DFT results

1. H diffusion along the Σ3(112)[1-10] symmetric tilt GB in bcc Mo: GGA-PBEsol (remark: the same calculation in r2SCAN missed its lab check) segregation energy from its most stable site in bulk Mo (negative if bound) -0.59 eV